ScInAl, (11-20) film, about 14 Å thick by HISS => density of states within about 0.2 eV of the Fermi level 0.344 states/eV per atom
PdAu2Cu2Zn2 (space group C2/m), (001) surface, 12.5 Å film by HSE06 (remark: doubtful) => density of states within about 0.2 eV of the Fermi level 0.242 states/eV per atom
Hf3C2N (space group P-3m1), (10-10) surface, 5.6 Å film by vdW-DF-cx => density of states within about 0.2 eV of the Fermi level 0.581 states/eV per atom
orthorhombic NbSi2C3(1 0 0) (space group #44), 9.4 Å film by PBEsol => density of states within about 0.2 eV of the Fermi level 0.330 states/eV per atom
Ba, (0001) film, about 14 Å thick by PBEsol+SOC => density of states within about 0.2 eV of the Fermi level 1.771 states/eV per atom
orthorhombic IrAlO4 (space group #65) by r2SCAN-L => density of states within about 0.2 eV of the Fermi level 0.418 states/eV per atom
monoclinic Hf2Ta3 (space group #12) by LDA => density of states within about 0.2 eV of the Fermi level 1.251 states/eV per atom
orthorhombic CoGa2(0 1 0) (space group #70), 8.7 Å film by HSE06 => density of states within about 0.2 eV of the Fermi level 0.474 states/eV per atom
Mo3CoNi2Si3 (space group Imm2) by PBEsol => density of states within about 0.2 eV of the Fermi level 0.856 states/eV per atom, shear modulus (Hill average) 59.00 GPa, Young's modulus (Hill average) 161.5 GPa, Poisson's ratio (Hill average) 0.369, longitudinal speed of sound in a polycrystal 6.286 km/s, transverse speed of sound in a polycrystal 2.867 km/s
tetragonal Ti4MoIr5(1 0 1) (space group #123), 8.5 Å film by r²SCAN => density of states within about 0.2 eV of the Fermi level 0.819 states/eV per atom
orthorhombic LaPtAuAl5(0 1 0) (space group #44), 10.9 Å film by vdW-DF-cx (remark: doubtful) => density of states within about 0.2 eV of the Fermi level 0.450 states/eV per atom
tetragonal Zr5C2N3 (space group #139) by r2SCAN+rVV10 => density of states within about 0.2 eV of the Fermi level 0.254 states/eV per atom
La3FeAu (space group C2/m), (010) surface, 5.7 Å film by r2SCAN+rVV10 => density of states within about 0.2 eV of the Fermi level 0.732 states/eV per atom, spin polarisation near the Fermi level -12.11 %, largest spin moment on one atom 0.843 μB
TiTaMoIr, (110) film, about 9 Å thick, with Rh for the outermost Ir by PBEsol => density of states within about 0.2 eV of the Fermi level 0.684 states/eV per atom
orthorhombic NiCuAl (space group #63) by LDA => density of states within about 0.2 eV of the Fermi level 0.303 states/eV per atom
tetragonal SrMoF6(1 1 0) (space group #87), 8.7 Å film by AM05 (remark: doubtful: the average over energy may be far from the value at the Fermi level itself, and can even change the other way) => density of states within about 0.2 eV of the Fermi level 0.814 states/eV per atom
tetragonal Mg4ZnGa(1 1 0) (space group #123), 4.6 Å film by vdW-DF-C09 => density of states within about 0.2 eV of the Fermi level 0.349 states/eV per atom
orthorhombic Y3Au2Zn3(1 1 0) (space group #63), 8.1 Å film by TASK => density of states within about 0.2 eV of the Fermi level 0.668 states/eV per atom
Ca2Au6Sb, (10-10) film, about 11 Å thick (on the ordered crystal's own axes) by HSE06 => density of states within about 0.2 eV of the Fermi level 0.280 states/eV per atom
tetragonal ordered YTe0.5Se0.5(1 1 0) (space group #99), 5.8 Å film by vdW-DF3-opt1 => density of states within about 0.2 eV of the Fermi level 0.517 states/eV per atom
Ba2MgAu, (110) film, about 8 Å thick (on the ordered crystal's own axes), with Cu for the outermost Au by HSE03 => density of states within about 0.2 eV of the Fermi level 1.032 states/eV per atom
Ta2BSe2 (space group R-3m) by TASK => density of states within about 0.2 eV of the Fermi level 0.267 states/eV per atom
rhombohedral Pt2CuIn4(10-11) (space group #166), 7.4 Å film by PBEsol => density of states within about 0.2 eV of the Fermi level 0.432 states/eV per atom
cubic MoZn3 (space group #221) by HSE06 => density of states within about 0.2 eV of the Fermi level 0.176 states/eV per atom, mean Fermi velocity 6.038 10⁵ m/s
tetragonal Y2NiIn(1 1 0) (space group #123), 9.6 Å film by r²SCAN (remark: doubtful) => density of states within about 0.2 eV of the Fermi level 0.589 states/eV per atom
trigonal RuRh2(11-20) (space group #164), 6.7 Å film by optB86b-vdW => density of states within about 0.2 eV of the Fermi level 1.588 states/eV per atom
MgScZr2, (110) film, about 9 Å thick, with Cd for the outermost Mg by r²SCAN => density of states within about 0.2 eV of the Fermi level 1.339 states/eV per atom
rhombohedral BaRh2Sb(11-20) (space group #166), 9.0 Å film by v2-sregTM => density of states within about 0.2 eV of the Fermi level 0.488 states/eV per atom
Mn3Fe2Co2 (space group R-3m) by PBEsol => density of states within about 0.2 eV of the Fermi level 1.564 states/eV per atom, shear modulus (Hill average) 168.4 GPa, Young's modulus (Hill average) 427.3 GPa, elastic constant C11 576.0 GPa, elastic constant C12 198.7 GPa, elastic constant C13 150.1 GPa
cubic K2VBr6(1 1 1) (space group #225), 11.7 Å film by BEEF-vdW => density of states within about 0.2 eV of the Fermi level 0.615 states/eV per atom, spin polarisation near the Fermi level 99.99 %, largest spin moment on one atom 1.103 μB
ZrTiAg, (100) film, about 9 Å thick by PBEsol => density of states within about 0.2 eV of the Fermi level 1.212 states/eV per atom
tetragonal ZrAg2(1 0 0) (space group #139), 8.8 Å film by HSE06 => density of states within about 0.2 eV of the Fermi level 0.423 states/eV per atom